DFT results

Calculations on zirconium selenide (ZrSe) in Cmcm with SevenNet-0 (machine-learned potential) yield a bulk modulus B of 93 GPa.
Calculations on the (100) surface of MgPb4Se5 in C2/m (12.2 Å film) with r2SCAN yield a surface energy γ of 0.4 J/m2.
Calculations on the Zr_La defect (site 1 of 2) in lanthanum tantalum niobium oxide (La₂TaNbO₈) in P2 (1 out of 4) with PBEsol yield a total spin moment per cell of 0.954 μB and a largest atomic spin magnetic moment of 0.559 μB.
Calculations on Nb5S4 in I4/m with HSE06 yield a theoretical bandgap energy of 0.0 eV.
Calculations on the N_O defect (1-fold site) in CaSrS₂O₈ in P3̄m1 (1 out of 24) with SevenNet-0 (machine-learned potential) yield a substitution energy E_sub of 4.6 eV.
With AM05, we obtain for tin germanide (Sn₃Ge₂) in Imm2 (remark: doubtful: it includes the strain energy of another functional's geometry) an enthalpy of formation of 0.0 eV/atom.
Calculations on the V_Ni (q = 0) defect in La₂Ru₃Ni intermetallic in R3̄m (24 atoms per supercell) with r2SCAN yield a N(E) within ~0.4 eV of E_F of 0.852 states/eV per atom.
With HSE06, we obtain for a (110) thin film of W₂IrRh intermetallic (approximately 8 Å thick, with Co on the outermost Rh sites) (remark: doubtful) a largest atomic spin magnetic moment of 1.802 μB.